{"compound": "InAl3P4", "space_group": "Cm", "method": "PBE0+SOC", "calculated E_gap [eV]": 2.83}
{"compound": "Pt₂CuAl", "space_group": "Fm-3m", "method": "SCAN", "calculated E_gap [eV]": 0.00}
{"compound": "TaNi6Sn", "space_group": "P4/mmm", "system": "-2% biaxial strain in the (110) plane", "method": "DFT-r2SCAN", "calculated E_gap [eV]": 0.00}
{"compound": "cubic YOH", "space_group": "F-43m", "method": "DFT-HSE06", "calculated E_gap [eV]": 4.98, "observed": "YOH (fcc): optical gap 3.6 eV (film, direct allowed transitions, approximate value)"}